* ZnN2O2F4 (space group Pmmn): r²SCAN+rVV10 shear modulus 21 GPa, modulus of elasticity 56 GPa
* 6H-Ba3Cr2MoO9: r²SCAN+U shear modulus 85 GPa, modulus of elasticity 213 GPa